We ran r2SCAN+rVV10 on Zr(NEtMe)4 adsorbed on a free monolayer of MoS2 (coverage 0.72 per nm², intact) and found that its minimum nonbonded Zr(ads)···S(surf) distance is 3.89 Å, its largest change in Zr-N bond length on adsorption is 0.017 Å and its largest change in C-N bond length on adsorption is 0.010 Å.